With DFT (PBEsol), we obtain for AgSn4Sb5 (#139) a near-Fermi-level density of states (DOS, window half-width ≈ 0.4 eV) of 0.497 states/eV per atom.

With AM05, we obtain for zinc at the arsenic position (ZnAs) in Sc2CoAs (#38) (site fraction 1/6) a near-Fermi-level density of states (DOS, window half-width ≈ 0.4 eV) of 0.716 states/eV per atom.

Calculations on copper at the iridium position (Cu_Ir) (site 4 of 4) in VIr8Ni2 (#2) (site fraction 1/24) with DFT (PBEsol) yield a near-Fermi-level density of states (DOS, window half-width ≈ 0.4 eV) of 0.983 states/eV per atom.

Calculations on a neutral vacancy on the gallium sublattice (VGa) in Sr3GaO (#221) (40-atom host supercell) with DFT (r2SCAN) yield a near-Fermi-level density of states (DOS, window half-width ≈ 0.4 eV) of 0.552 states/eV per atom.

With hybrid DFT (HSE06), we obtain for a neutral vacancy on the aluminum sublattice (VAl) (3-fold site) in CoAl3 (#164) (36-atom host supercell) (remark: doubtful: the run may have ended in a false, metastable or unconverged electronic or spin state) a near-Fermi-level density of states (DOS, window half-width ≈ 0.4 eV) of 0.315 states/eV per atom, a spin polarisation of the electronic states near the Fermi level of -11.49 %, a net spin magnetisation per cell of 11.07 μ_B and a highest spin moment of any atom of 1.743 μ_B.

Calculations on neutral antisite aluminum on the zirconium sublattice (AlZr) in Zr2Pd9Al (#123) (24-atom host supercell) with hybrid DFT (HSE06) yield a near-Fermi-level density of states (DOS, window half-width ≈ 0.4 eV) of 0.238 states/eV per atom.

With DFT (PBEsol), we obtain for neutral antisite tin on the silver sublattice (SnAg) (site 1 of 2) in Ag6InSn (#187) (24-atom host supercell) (remark: doubtful) a near-Fermi-level density of states (DOS, window half-width ≈ 0.4 eV) of 0.295 states/eV per atom.

Calculations on a neutral O interstitial in IrCo3Si2 (Pmc21) (24-atom cell) with DFT (PBEsol) yield a near-Fermi-level density of states (DOS, window half-width ≈ 0.4 eV) of 0.840 states/eV per atom, a spin polarisation of the electronic states near the Fermi level of -12.13 %, a net spin magnetisation per cell of 4.68 μ_B and a highest spin moment of any atom of 0.616 μ_B.

Calculations on tantalum at the hafnium position (TaHf) in HfZr3C2 (#164) (25% Ta doping) with DFT (LDA) yield a near-Fermi-level density of states (DOS, window half-width ≈ 0.4 eV) of 0.832 states/eV per atom.

With DFT (r2SCAN), we obtain for a neutral Ni vacancy (site 5 of 5) in VNi14Ga (P4/mmm) (32-atom cell) (remark: doubtful) a near-Fermi-level density of states (DOS, window half-width ≈ 0.4 eV) of 0.994 states/eV per atom, a spin polarisation of the electronic states near the Fermi level of -62.16 %, a net spin magnetisation per cell of 12.49 μ_B and a highest spin moment of any atom of 0.958 μ_B.

Calculations on a neutral vacancy on the lanthanum sublattice (VLa) (4-fold site) in La3SnO2 (#139) (30-atom host supercell) with hybrid DFT (HSE06) yield a near-Fermi-level density of states (DOS, window half-width ≈ 0.4 eV) of 0.164 states/eV per atom.

With BEEF-vdW, we obtain for Mo2Ir3Rh3 (P-6m2) a near-Fermi-level density of states (DOS, window half-width ≈ 0.4 eV) of 0.764 states/eV per atom.